Bi<sub>2</sub>GaZrVO<sub>9</sub> (space group P1) | r²SCAN+rVV10 | mean atomic volume 12.8 Å³/atom
Hf<sub>2</sub>GaAs<sub>3</sub> (space group P-4m2) | HSE06 | computed band gap E<sub>g</sub> 0.00 eV
Sr6Ca2As2Te5 (space group R-3m) | HSE06 | computed band gap E<sub>g</sub> 2.33 eV
V<sub>3</sub>WRe<sub>5</sub>Al (space group I4/mmm) | LDA | net magnetization 0.00 μ_B/atom
Ni<sub>2</sub>ZrSb (space group P6<sub>3</sub>/mmc), compare: mixture | PBEsol against the same mixture relaxed again | PBEsol decomposition energy ΔE<sub>decomp</sub> (compound minus competing-phase mixture) -14 meV atom⁻¹
Ta<sub>3</sub>Ni<sub>4</sub>Si<sub>4</sub> (space group Immm) | r2SCAN | net magnetization 0.00 μ_B/atom
Mo<sub>3</sub>Sb<sub>5</sub>Te<sub>2</sub> (space group I4/mmm) | HSE06 | computed band gap E<sub>g</sub> 1.13 eV
Li<sub>3</sub>Ag<sub>4</sub>Cd<sub>6</sub>In<sub>7</sub>S<sub>20</sub> (space group I-4) | r²SCAN+rVV10 | E<sub>form</sub> -0.77 eV atom⁻¹
Cs<sub>2</sub>Mg<sub>2</sub>Mo<sub>3</sub>O<sub>12</sub>(100) (space group P2<sub>1</sub>3) | r2SCAN | ionization energy 6.58 eV
Ti4Hg2C2N (space group P-3m1) | r2SCAN | ρ 8.81 g/cm³ | energy above the convex hull of competing phases 33 meV atom⁻¹ | cohesion energy 5.37 eV atom⁻¹ | N(E<sub>F</sub>) 0.44 per eV per atom
Rb<sub>4</sub>Sr<sub>2</sub>ZrNbO<sub>7</sub>N (space group Pc) | r2SCAN | r2SCAN-calculated ε<sub>inf</sub> 3.61
CsRbAl<sub>6</sub>O<sub>4</sub>N<sub>4</sub>(010) (space group C222) | r²SCAN+rVV10 | ionization energy 1.25 eV
TlIn<sub>2</sub>O<sub>3</sub>(OH)<sub>3</sub>(010) (space group Pmn2<sub>1</sub>) | HSE06, as a correction to r²SCAN+rVV10 | HSE06 E<sub>vac</sub> − E<sub>VBM</sub> at the most stable surface 7.98 eV | depth of the HSE06 conduction band minimum below the vacuum level 5.30 eV
CsNaSe2 (space group Pmc21) | r²SCAN+rVV10 | ρ 4.21 g/cm³ | energy above the convex hull of competing phases 60 meV atom⁻¹ | cohesion energy 2.87 eV atom⁻¹
CeGdSb<sub>2</sub> (space group R-3m) | r2SCAN (remark: the magnetic order is undecided) | net magnetization 0.00 μ_B/atom
Ni<sub>3</sub>GaSi<sub>5</sub> (space group P3m1) | r2SCAN | ρ 5.42 g/cm³ | energy above the convex hull of competing phases -3 meV atom⁻¹ | cohesion energy 4.82 eV atom⁻¹ | N(E<sub>F</sub>) 0.19 per eV per atom